Computed values

RuO₃(OH)(ads) → RuO₃(ads) + OH(ads) on Ru(101̄5) by rev-vdW-DF2 (remark: this method puts whole depositions too far uphill) → ΔE_rxn (species adsorbed separately) -0.67 eV
amorphous SiBCN with 8% H (modelled as Si28B24N54C8H10), reaction Si-N + H2 → Si-H + H-N of one molecule with one Si-N bond, at one 1.74 Å bond picked as typical, with the attacked Si bonded to 4 N, and the leaving N to 1 B and 2 Si at angles of 116° and 121° to the bond by r²SCAN on r²SCAN+rVV10 geometries (remark: the same calculation in r2SCAN+rVV10 missed its lab check on reaction energies; the glass is a bond-switching model; other bonds change too; this glass's gap and easiest reactions may be those of defects; the attacked bond doesn't fully break) → energy change on reaction, starting from the free gas and the gas-free glass (negative when favoured) 1.62 eV